Simulation summary

| Formula | Symmetry | Case | Method | ΔEf [eV] |
|---|---|---|---|---|
| monoclinic Cu2HgSe3SnTe | Cm | neutral selenium monovacancy (VSe) (site 2 of 2), 32-site supercell, all Δμ = 0 relative to the elemental phases | r2SCAN meta-GGA | 1.46 |
| monoclinic N7Nb2Ta2Ti3 | Cm | neutral nitrogen monovacancy (VN) (next to 3 Nb, 2 Ta and 1 Ti), 42-site supercell, all Δμ = 0 relative to the elemental phases | DFT (PBEsol) | 4.08 |